{"compound": "L10 PdCd", "method": "r2SCAN", "bulk modulus B_0 [GPa]": 129}
{"compound": "CaMg2Zn3", "space_group": "P63/mmc", "method": "r2SCAN", "bulk modulus B_0 [GPa]": 47}
{"compound": "Mg2NbPd9", "space_group": "P4/mmm", "method": "r2SCAN", "bulk modulus B_0 [GPa]": 159}
{"compound": "Fe2NbIn", "space_group": "P4/mmm", "method": "r2SCAN", "bulk modulus B_0 [GPa]": 134}
{"compound": "ordered Ba1.5Sr0.5Sn", "space_group": "Ibam", "method": "r2SCAN", "bulk modulus B_0 [GPa]": 20}
{"compound": "YSn2Ge", "space_group": "P4/mmm", "method": "r2SCAN", "bulk modulus B_0 [GPa]": 68}
{"compound": "Y3Mg3Ag2Zn", "space_group": "P-62m", "method": "r2SCAN", "bulk modulus B_0 [GPa]": 61}
{"compound": "BaAuSi3", "space_group": "I4mm", "method": "r2SCAN", "bulk modulus B_0 [GPa]": 80}
{"compound": "C14H22O8P2S2", "space_group": "P-1", "method": "r²SCAN+rVV10", "bulk modulus B_0 [GPa]": 14}
{"compound": "SrLa2Zn", "space_group": "P4/mmm", "method": "r2SCAN", "bulk modulus B_0 [GPa]": 27}
{"compound": "LaZnIn", "space_group": "P63mc", "method": "r2SCAN", "bulk modulus B_0 [GPa]": 60}
{"compound": "Ti2GaC", "space_group": "R3m", "method": "r2SCAN", "bulk modulus B_0 [GPa]": 148}